Task: estimate the DFT (PBEsol) result for a free-standing 2D crystal of InTe (indium(II) telluride).
Answer: ionization potential 5.42 eV

Task: estimate the PBE+U result for NaAlCrO4 in P213.
Answer: largest on-site spin moment 1.950 μB

Q: What does PBE+U give for monoclinic CrKLaO₃ in C2?
A: The largest on-site spin moment is 3.364 μB.

Task: estimate the GW (G₀W₀@PBE) result for sphalerite (zinc monosulfide).
Answer: calculated smallest valence-to-conduction band gap at the same k-point 3.160 eV
As measured, it has a band gap of 3.66 eV (zincblende, 300 K).

Q: What does AM05 give for antifluorite dimagnesium stannide (on the lattice of Mg2Pb)?
A: The bulk modulus K is 35 GPa.
In the lab, unstrained Mg2Sn (Fm-3m) shows a bulk modulus of 41.3 GPa (Voigt average from measured stiffnesses).

Task: estimate the HSE06@PBE result for monoclinic Al₃In₂NP₄ in Cm (-2% biaxial strain in the (010) plane).
Answer: calculated smallest valence-to-conduction band gap at the same k-point 1.763 eV

Task: estimate the r2SCAN meta-GGA result for tetragonal HfO₂ (hafnium(IV) oxide) in P4₂/nmc.
Answer: calculated band gap 5.22 eV
Experimentally, HfO2 (amorphous) has a band gap of 5.7 eV (electron energy loss spectroscopy).

Q: What does r2SCAN meta-GGA give for trigonal GeTi in P3̄m1?
A: The volume per atom is 20.4 Å^3/atom.